1. CH<sub>2</sub>CO(ads) on Pt(111): r²SCAN+rVV10//rev-vdW-DF2 (remark: the same calculation in rev-vdW-DF2 missed its lab check on binding energies) harmonic free energy of adsorption at 10 Pa and 200 °C -0.79 eV, harmonic free energy of adsorption at 10 Pa and 300 °C -0.52 eV, harmonic free energy of adsorption at 10 Pa and 400 °C -0.26 eV
2. Br atom adsorbed on the Al-terminated Al<sub>3</sub>Ta(110) surface: optB88-vdW//rev-vdW-DF2 (remark: the same calculation in rev-vdW-DF2 missed its lab check on binding energies) harmonic free energy of adsorption at 10 Pa and 200 °C -2.46 eV, harmonic free energy of adsorption at 10 Pa and 300 °C -2.26 eV, harmonic free energy of adsorption at 10 Pa and 400 °C -2.06 eV
3. cyclo[CH2CH2CH2CH2CHCH] adsorbed on Si-terminated hexagonal MoSi2(10-11): rev-vdW-DF2 (remark: this method missed its lab check on binding energies) harmonic free energy of adsorption at 10 Pa and 200 °C -0.02 eV, harmonic free energy of adsorption at 10 Pa and 300 °C 0.26 eV, harmonic free energy of adsorption at 10 Pa and 400 °C 0.54 eV
4. MoOBr<sub>4</sub>(ads) on Mo(321): RPBE//rev-vdW-DF2 (remark: the same calculation in rev-vdW-DF2 missed its lab check on binding energies; some starts fell apart, so it may be short-lived) harmonic free energy of adsorption at 10 Pa and 200 °C -3.08 eV, harmonic free energy of adsorption at 10 Pa and 300 °C -2.80 eV, harmonic free energy of adsorption at 10 Pa and 400 °C -2.53 eV
5. adsorbed CH<sub>4</sub> on Ni–Si-terminated NiSi(010) (lattice constants ordered b < a < c): optB88-vdW//rev-vdW-DF2 (remark: the same calculation in rev-vdW-DF2 missed its lab check on binding energies) harmonic free energy of adsorption at 10 Pa and 200 °C 0.63 eV, harmonic free energy of adsorption at 10 Pa and 300 °C 0.78 eV, harmonic free energy of adsorption at 10 Pa and 400 °C 0.93 eV
6. CH<sub>3</sub>C(CH<sub>3</sub>)O/C49-TiSi<sub>2</sub>(021) (Si-terminated, a < c < b): r²SCAN+rVV10//rev-vdW-DF2 (remark: the same calculation in rev-vdW-DF2 missed its lab check on binding energies; the surface itself rearranges) harmonic free energy of adsorption at 10 Pa and 200 °C -0.12 eV, harmonic free energy of adsorption at 10 Pa and 300 °C 0.17 eV, harmonic free energy of adsorption at 10 Pa and 400 °C 0.46 eV
7. Al(N(CH3)2)2(CH3) adsorbed on Al-terminated Al3Ti(110): optB88-vdW//rev-vdW-DF2 (remark: the same calculation in rev-vdW-DF2 missed its lab check on binding energies) harmonic free energy of adsorption at 10 Pa and 200 °C -0.99 eV, harmonic free energy of adsorption at 10 Pa and 300 °C -0.66 eV, harmonic free energy of adsorption at 10 Pa and 400 °C -0.33 eV
8. Ir(CH2CHCH2)(CO)3 adsorbed on Si-terminated IrSi(011) (axes b < a < c): RPBE//rev-vdW-DF2 (remark: the same calculation in rev-vdW-DF2 missed its lab check on binding energies) harmonic free energy of adsorption at 10 Pa and 200 °C 0.63 eV, harmonic free energy of adsorption at 10 Pa and 300 °C 0.96 eV, harmonic free energy of adsorption at 10 Pa and 400 °C 1.30 eV
9. SiH<sub>3</sub>CH<sub>2</sub>CHCH<sub>2</sub> on δ-Ni<sub>2</sub>Si(100), Ni-terminated, in the b < a < c axis setting: RPBE//rev-vdW-DF2 (remark: the same calculation in rev-vdW-DF2 missed its lab check on binding energies) harmonic free energy of adsorption at 10 Pa and 200 °C -0.17 eV, harmonic free energy of adsorption at 10 Pa and 300 °C 0.13 eV, harmonic free energy of adsorption at 10 Pa and 400 °C 0.43 eV
10. AlClI<sub>2</sub> on the Al/Ni-terminated (110) surface of NiAl: r²SCAN+rVV10//rev-vdW-DF2 (remark: the same calculation in rev-vdW-DF2 missed its lab check on binding energies; a pose with a barely broken bond is lower; some starts fell apart, so it may be short-lived) harmonic free energy of adsorption at 10 Pa and 200 °C -0.75 eV, harmonic free energy of adsorption at 10 Pa and 300 °C -0.49 eV, harmonic free energy of adsorption at 10 Pa and 400 °C -0.23 eV
11. Al(N(CH<sub>3</sub>)<sub>2</sub>)3 adspecies on the (110) surface of Al/Rh-terminated RhAl: rev-vdW-DF2 (remark: this method missed its lab check on binding energies) harmonic free energy of adsorption at 10 Pa and 200 °C -1.21 eV, harmonic free energy of adsorption at 10 Pa and 300 °C -0.90 eV, harmonic free energy of adsorption at 10 Pa and 400 °C -0.60 eV
12. CH<sub>2</sub>CHCCH(ads) on Ru(10-11): rev-vdW-DF2 (remark: this method missed its lab check on binding energies) harmonic free energy of adsorption at 10 Pa and 200 °C -2.85 eV, harmonic free energy of adsorption at 10 Pa and 300 °C -2.55 eV, harmonic free energy of adsorption at 10 Pa and 400 °C -2.25 eV